crystal & space group & theory & volume [Å³/atom] \\
\hline
FeIn$_{2}$Sc$_{6}$ & P$\bar{6}$2m & r2SCAN meta-GGA & 22.5 \\
LaNdCu2O2S2 & P4mm & r2SCAN meta-GGA & 16.6 \\
TiV & Pm & r2SCAN meta-GGA & 15.9 \\
Ba$_{2}$Bi$_{2}$O$_{7}$Rb & I4mm & r2SCAN meta-GGA & 17.2 \\
FeGa$_{5}$Rh$_{6}$ & Cmmm & r2SCAN meta-GGA & 13.5 \\
Ce$_{2}$RbSe$_{6}$ & Immm & r2SCAN+rVV10 & 29.5 \\
Al$_{2}$GaNiRh$_{2}$Ti$_{3}$ & Amm2 & r2SCAN meta-GGA & 14.6 \\
NpF$_{3}$ (neptunium trifluoride) & P6$_{3}$/mmc & r2SCAN meta-GGA & 13.4 \\